Computed values

Calculations on interstitial H near the interface of pseudomorphic Si0.5Ge0.5 on Si(001) (0.0 Å into the Si from interface 1, bonded to 1 Ge + 1 Si at charge +1, bonded to 1 Si at charge -1) with TASK (remark: one site in one model; the same calculation in HSE06 missed its lab check) yield an E(+1/-1) − E_V, with E_V of Si0.5Ge0.5 of 0.13 eV.

With DFT-r2SCAN, we obtain for interstitial hydrogen near the SiO2-on-Si0.5Ge0.5(001) interface, Si0.5Ge0.5 strained to Si (1.8 Å inside a-SiO2 from interface 1, Si coordination number 1 (q = +1) and 1 (q = -1)) (remark: one site in one model; one charge is only metastable; the same calculation in HSE06 missed its lab check) an E(+1/0) − E_V, with E_V of Si0.5Ge0.5 of -0.37 eV.